DFT results

| Formula | Space group | System | Method | Remark | Hole mass (harmonic mean over directions) [m_e] | Energy relative to the unstrained cell [meV/atom] | Mean in-plane stress, positive in tension [GPa] |
|---|---|---|---|---|---|---|---|
| KAu2P | I-42d | biaxially strained by +0.75% in the (001) plane | TPSS | doubtful | 0.264 | 0.218 | 0.169 |